{"formula": "WC", "sg": "Cmcm", "xc": "r2SCAN", "lowest zone-centre optic mode frequency (negative when imaginary) [cm⁻¹]": 92.82}
{"formula": "3R-TaSe2", "case": "at a pressure of 2 GPa", "xc": "HSE06+D3(BJ)", "lowest zone-centre optic mode frequency (negative when imaginary) [cm⁻¹]": 154.9}
{"formula": "CaZnOTe", "sg": "P63mc, No. 186", "xc": "PBEsol+U", "lowest zone-centre optic mode frequency (negative when imaginary) [cm⁻¹]": 45.83}
{"formula": "YCs2BiSeS3", "sg": "Pm, No. 6", "xc": "PBEsol", "lowest zone-centre optic mode frequency (negative when imaginary) [cm⁻¹]": 41.05, "mean high-frequency relative permittivity": 6.518, "directionally averaged long-wavelength refractive index": 2.553}
{"formula": "NiCu2Sn2", "sg": "P-6m2, No. 187", "case": "[1-100]–[0001] shear strain: +1.2%", "xc": "r2SCAN", "lowest zone-centre optic mode frequency (negative when imaginary) [cm⁻¹]": 86.71}
{"formula": "K3VO4", "sg": "I-42m, No. 121", "case": "(001) biaxial strain, ε∥ = +2%, ε⊥ = 0", "xc": "r2SCAN", "lowest zone-centre optic mode frequency (negative when imaginary) [cm⁻¹]": 68.44, "mean high-frequency relative permittivity": 2.439, "directionally averaged long-wavelength refractive index": 1.562, "optical anisotropy Δn (ne − no)": -0.002}
{"formula": "γ-GaSe", "sg": "R3m, No. 160", "xc": "HSE06+D3", "lowest zone-centre optic mode frequency (negative when imaginary) [cm⁻¹]": 58.81}
{"formula": "Cu2GaAlO2Se2", "sg": "C2, No. 5", "xc": "MACE-MPA-0 (machine-learned potential)", "lowest zone-centre optic mode frequency (negative when imaginary) [cm⁻¹]": -77.46}
{"formula": "TiSe", "sg": "P-6m2, No. 187", "case": "constrained to the TiS lattice", "xc": "PBEsol", "lowest zone-centre optic mode frequency (negative when imaginary) [cm⁻¹]": 361.0}
{"formula": "In3Al3NP5", "sg": "P3m1, No. 156", "case": "at a pressure of 4.5 GPa", "xc": "N12", "lowest zone-centre optic mode frequency (negative when imaginary) [cm⁻¹]": 36.02}
{"formula": "BiCuO2", "sg": "P63/mmc, No. 194", "xc": "PBEsol", "lowest zone-centre optic mode frequency (negative when imaginary) [cm⁻¹]": 19.78}
{"formula": "La2Cu2GeSi", "sg": "P4mm", "xc": "PET-MAD-S 1.6 (machine-learned potential)", "lowest zone-centre optic mode frequency (negative when imaginary) [cm⁻¹]": 66.07}
{"formula": "Mo3Rh2Ni", "sg": "P-6m2, No. 187", "xc": "PBEsol", "lowest zone-centre optic mode frequency (negative when imaginary) [cm⁻¹]": 72.00}
{"formula": "LaRh2Si2N", "sg": "I4/mmm, No. 139", "xc": "MACE-MPA-0 (machine-learned potential)", "lowest zone-centre optic mode frequency (negative when imaginary) [cm⁻¹]": 80.02}
{"formula": "Sb2GeS", "sg": "I-42d, No. 122", "xc": "PBEsol", "lowest zone-centre optic mode frequency (negative when imaginary) [cm⁻¹]": -112.1}
{"formula": "CsIn3Br4", "sg": "Cmmm, No. 65", "xc": "MACE-MPA-0 (machine-learned potential)", "lowest zone-centre optic mode frequency (negative when imaginary) [cm⁻¹]": -48.15}
{"formula": "SrCa3Te2S2", "sg": "Cmmm, No. 65", "case": "-1.5% equibiaxial strain in (001)", "xc": "r2SCAN", "lowest zone-centre optic mode frequency (negative when imaginary) [cm⁻¹]": 51.25, "mean high-frequency relative permittivity": 5.223, "directionally averaged long-wavelength refractive index": 2.285}
{"formula": "In5N2P2As", "sg": "Imm2, No. 44", "xc": "MACE-MPA-0 (machine-learned potential)", "lowest zone-centre optic mode frequency (negative when imaginary) [cm⁻¹]": 41.45}
{"formula": "SrSiNb2O8", "sg": "C2/m, No. 12", "xc": "PBEsol", "lowest zone-centre optic mode frequency (negative when imaginary) [cm⁻¹]": 61.04, "mean high-frequency relative permittivity": 3.546, "directionally averaged long-wavelength refractive index": 1.883}
{"formula": "MgHgS2", "sg": "R-3m, No. 166", "case": "+1% equibiaxial strain in (0001)", "xc": "r2SCAN", "lowest zone-centre optic mode frequency (negative when imaginary) [cm⁻¹]": 83.88, "mean high-frequency relative permittivity": 5.282, "directionally averaged long-wavelength refractive index": 2.298, "optical anisotropy Δn (ne − no)": 0.805}
{"formula": "brownmillerite Sr2In2O5", "sg": "Ima2", "case": "+1.6% uniaxial strain along [100]", "xc": "PBEsol", "lowest zone-centre optic mode frequency (negative when imaginary) [cm⁻¹]": 44.08}
{"formula": "Fr5CuO2Po", "sg": "P4/mmm", "case": "+1% uniaxial strain along [110]", "xc": "r2SCAN", "lowest zone-centre optic mode frequency (negative when imaginary) [cm⁻¹]": 26.06}
{"formula": "Na2ScO6Br", "sg": "R-3, No. 148", "case": "constrained to the Na2ScO6I lattice", "xc": "rVV10", "lowest zone-centre optic mode frequency (negative when imaginary) [cm⁻¹]": 57.76}
{"formula": "CdSnAsSb", "sg": "R3m", "xc": "r2SCAN", "lowest zone-centre optic mode frequency (negative when imaginary) [cm⁻¹]": 38.06}